DFT results

Al2Te3 in R3 was studied in r2SCAN+rVV10, where its average QTAIM atomic volume of Al equals 9.0 Å^3 and its average QTAIM atomic volume of Te equals 46.7 Å^3. Within r2SCAN, La3Tl2Sn5 in Cmmm is found to have an average QTAIM atomic volume of La of 24.1 Å^3, an average QTAIM atomic volume of Tl of 29.3 Å^3 and an average QTAIM atomic volume of Sn of 32.2 Å^3. ZnNb4Te8 in F-43m was studied in r2SCAN+rVV10, where its average QTAIM atomic volume of Zn equals 16.9 Å^3, its average QTAIM atomic volume of Nb equals 16.0 Å^3 and its average QTAIM atomic volume of Te equals 33.7 Å^3. Within r2SCAN+rVV10, BiGaAlSe4 in P4/nnc is found to have an average QTAIM atomic volume of Bi of 29.4 Å^3, an average QTAIM atomic volume of Ga of 13.7 Å^3, an average QTAIM atomic volume of Al of 6.2 Å^3 and an average QTAIM atomic volume of Se of 34.3 Å^3.